compound; space group; system; method; remark; result
Zr2HfO6; No. 164; on the lattice of Zr2TiO6; PBE; -; "mean nearest-neighbor separation 2.157 Å; avg. NN distance at the Hf site (8 neighbors) 2.172 Å"
Zr2TiSnS8; No. 10; +1.5% uniaxial strain along [100], other dimensions held; PBE+D3(BJ); -; "mean nearest-neighbor separation 2.516 Å; minimum first-shell coordination distance d_min of Ti 2.453 Å; longest center-to-vertex distance in the Ti coordination polyhedron 2.487 Å"
K4Sb2O5; No. 38; -3.6% uniaxial strain along [001], other dimensions held; PBE; -; "mean nearest-neighbor separation 2.234 Å; minimum first-shell coordination distance d_min of K 2.650 Å; longest center-to-vertex distance in the K coordination polyhedron 2.909 Å"
LiCuBr2; No. 115; +1.5% biaxial strain in the (001) plane, other dimensions held; PBE+D3(BJ); -; "mean nearest-neighbor separation 2.496 Å; minimum first-shell coordination distance d_min of Li 2.496 Å; longest center-to-vertex distance in the Li coordination polyhedron 2.496 Å"
zinc-blende GaN; F-43m; +2.4% biaxial strain in the (001) plane, other dimensions held; PBEsol; -; "mean nearest-neighbor separation 1.978 Å; minimum first-shell coordination distance d_min of Ga 1.978 Å; longest center-to-vertex distance in the Ga coordination polyhedron 1.978 Å"
CuSe; -; sheet; PBEsol; -; "mean nearest-neighbor separation 2.412 Å; thickness excluding van der Waals radii 3.186 Å; cell length a 3.622 Å; avg. NN distance at the Cu site (8 neighbors) 2.487 Å"
TiCo2Ta; P4/mmm; +2.4% shear strain between [001] and [110]; PBEsol; -; "mean nearest-neighbor separation 2.568 Å; minimum first-shell coordination distance d_min of Co 2.568 Å; longest center-to-vertex distance in the Co coordination polyhedron 2.609 Å"
InSb; -; sheet; PBEsol; -; "mean nearest-neighbor separation 2.963 Å; thickness excluding van der Waals radii 6.385 Å; cell length a 3.651 Å; avg. NN distance at the In site (6 neighbors) 3.012 Å"
PtNiSi2; No. 31; +4.5% biaxial strain in the (010) plane, other dimensions held; PBEsol; -; "mean nearest-neighbor separation 2.401 Å; minimum first-shell coordination distance d_min of Si 2.385 Å; longest center-to-vertex distance in the Si coordination polyhedron 2.874 Å"
tetragonal barium titanium oxide; -; on the lattice of PbTiO3; PBEsol; -; "mean nearest-neighbor separation 2.054 Å; avg. NN distance at the Ba site (8 neighbors) 2.752 Å"
BaGa2H2; No. 164; -; PBEsol; doubtful; mean nearest-neighbor separation 1.879 Å
TiSO5; Pnma; +1.5% shear strain between [100] and [001]; PBE; -; "mean nearest-neighbor separation 1.571 Å; minimum first-shell coordination distance d_min of Ti 1.795 Å; longest center-to-vertex distance in the Ti coordination polyhedron 2.161 Å"
Co3Pt2; No. 12; on the lattice of Co3Ni2; PBEsol; -; "mean nearest-neighbor separation 2.374 Å; avg. NN distance at the Pt site (12 neighbors) 2.458 Å"
MnCoNi2; No. 47; +1% uniaxial strain along [001], other dimensions held; PBEsol; -; "mean nearest-neighbor separation 2.450 Å; minimum first-shell coordination distance d_min of Co 2.462 Å; longest center-to-vertex distance in the Co coordination polyhedron 2.495 Å"
SnGeSb4Te8; -; sheet, +2% biaxial strain in its plane; PBEsol; -; "mean nearest-neighbor separation 2.994 Å; thickness excluding van der Waals radii 10.68 Å; minimum first-shell coordination distance d_min of Ge 2.998 Å; longest center-to-vertex distance in the Ge coordination polyhedron 2.999 Å"
Pb2HfTiO6; No. 99; +1.6% biaxial strain in the (001) plane, other dimensions held; PBE; -; "mean nearest-neighbor separation 2.089 Å; minimum first-shell coordination distance d_min of O 1.783 Å; longest center-to-vertex distance in the O coordination polyhedron 2.087 Å"